First-principles data

Lu2Pt [Pnma], (010) surface, 9.2 Å film by DFT-r2SCAN → surface energy 1.26 J/m2
NaAgIn2Te4 [I-42m], (100) surface, film thickness 9.6 Å by r2SCAN+rVV10 → surface energy 0.63 J/m2
Nb2Ru6B [Fm-3m], (111) surface, 4.5 Å film by DFT-HSE06 (remark: doubtful: it includes the strain energy of another functional's geometry) → surface energy 2.87 J/m2
Ti2NbGe2 [P4/mbm], (100) surface, film thickness 13.6 Å by SevenNet-0 (machine-learned potential) → surface energy 2.06 J/m2
Pb3S2Se [Immm], (010) surface, film thickness 12.0 Å by SevenNet-0 (machine-learned potential) → surface energy 0.11 J/m2
Ag5Sn [Cmmm], (010) surface, 6.0 Å film by DFT-r2SCAN → surface energy 1.09 J/m2
RhNi3Si2 [Pmc21], (010) surface, 13.8 Å film by DFT-r2SCAN → surface energy 2.26 J/m2
CuIn2PSe2 [I-4m2], (100) surface, 10.3 Å film by SevenNet-0 (machine-learned potential) → surface energy 0.40 J/m2
NbRh5In4 [P4/mmm], (101) surface, film thickness 11.9 Å by DFT-HSE06 (remark: doubtful: it includes the strain energy of another functional's geometry) → surface energy 1.77 J/m2
FePt2 [I41/amd], (001) surface, film thickness 5.7 Å by DFT-r2SCAN → surface energy 2.40 J/m2
ZrAuIn [P-62m], (10-10) surface, film thickness 18.7 Å by DFT-PBEsol → surface energy 1.61 J/m2
CdS [P42/mnm], (100) surface, 10.6 Å film by PET-MAD-S 1.6 (machine-learned potential) → surface energy 0.31 J/m2